| Formula | Symmetry | Case | experiment | Method | Result |
|---|---|---|---|---|---|
| Zr2CS MAX phase | P63/mmc | Hf substituting for Zr, 1 in 16 | - | r2SCAN meta-GGA | energy of substitution 0.1 eV |
| Sr₃ZrTiRuO₉ | P3m1 | - | - | DFT (PBEsol) | atomic volume 13 Å^3/atom |
| CoPdAs | Pnma | (010) surface, 7.4 Å film | - | PET-OMat-S (machine-learned potential) | E_surf 1.3 J/m^2 |
| GdRuPdSi₂ | I4̄m2 | (100) slab, film 4.1 angstroms in thickness | - | SevenNet-l3i5 (machine-learned potential) | E_surf 1.5 J/m^2 |
| MoAl₅ | R3̄c | Nb incorporated on the Mo sublattice (Nb_Mo), site fraction 1/8 | - | MACE-MPA-0 (machine-learned potential) | energy of substitution -0.2 eV |
| D019 Mg₀.₂₅Cd₀.₇₅ | P6₃/mmc | (0001) slab, film 10.1 angstroms in thickness | - | r2SCAN meta-GGA | work function Φ 4.0 eV |
| GeSnSi₄N₈ | Pm | - | - | WC | calculated energy band gap 2.8 eV |
| SiC | I4̄m2 | neutral Si-on-C antisite (Si_C), -1.2% biaxial strain in the (001) plane, 32-atom supercell | undoped SiC (phase not stated): band gap = 3.1 eV (polytype with 50% hexagonality) | r2SCAN meta-GGA | calculated width of the largest electronic gap close to EF 0.668 eV; calculated E_gap (HOMO-LUMO) 0.668 eV |